formula	symmetry	case	theory	remark	result
Al3CrO6	R3	temperature: 300, mass of: Cr, mass: 27.0	Boltzmann equation in r2SCAN+U, with Cr's mass set to 27	without scattering by spins	directionally averaged κL at 300 K from the r2SCAN+U phonon BTE with one element's mass altered 31.76 W/m-K; κL along the highest-κL direction with one element's mass modified (BTE, r²SCAN+U, 300 K) 32.58 W/m-K; lowest directional κL at 300 K (r2SCAN+U, phonon BTE, one element's mass altered) 31.35 W/m-K; ratio of κph in the most conductive direction to that in the least conductive at 300 K with one element assigned a different mass (BTE, r2SCAN with Hubbard U) 1.04; average κL without isotope scattering at 300 K (r2SCAN+U BTE, one element's mass changed) 31.83 W/m-K; lattice thermal conductivity along the a axis at 300 K from the Boltzmann transport equation using r²SCAN+U, with the mass of one element altered 31.35 W/m-K
ordered MgSn0.5Ge0.5P2	I-4	-	DFT-HSE06	-	calculated direct band gap 2.27 eV; calculated density 3.22 g/cm^3; E_hull (compound itself excluded from the hull) 6 meV/atom
LiBe4P3	Cmcm	-	DFT-HSE06	-	calculated bandgap energy 1.4 eV
Zr4C2O	C2/m	-	linear response in r2SCAN	-	λe-ph 0.35
Zr3SiC	Cmcm	-	phonons alone in r2SCAN, at 300 K	-	r2SCAN electron mean free path at 300 K, including any spin-orbit correction 4.9 nm; phonon contribution to the electrical resistivity at 300 K at the r2SCAN level, with any spin-orbit coupling (SOC) correction included 31.81 uOhm cm
Ag2HgSnTeS3	P1	-	HSEsol	-	formation energy -0.3 eV/atom
LaMg4Cu	P-62m	(21-30) surface plane	DFT-r2SCAN	-	surface energy γ 0.9 J m-2
SmAlH6	R-3m	-	derived from HSE06+D3, and from the Bethe-Salpeter equation (on r2SCAN's bands, from G0W0's gap), with any spin-orbit correction	-	excitation energy of the lowest optically active exciton, including any spin-orbit correction 4.37 eV
Hf2Pd3Zn	P4mm	-	DFT-r2SCAN	-	calculated density 12.28 g/cm^3; E_hull (compound itself excluded from the hull) -27 meV/atom; cohesive energy (E_coh) 5.18 eV/atom; N(EF) 0.38 per eV per atom
ordered Bi2Te2.5Se0.5	C2/m	-	r2SCAN+rVV10	-	shear modulus 18 GPa; Young's modulus E 46 GPa
Cu2MgSiTe4	I-42m	-	HSEsol	-	static dielectric constant 10
Mg3Ga2Se6	R3	-	DFT-r2SCAN	-	r2SCAN Boltzmann-transport lattice thermal conductivity κl along the best-conducting direction at 300 K 4.64 W/m-K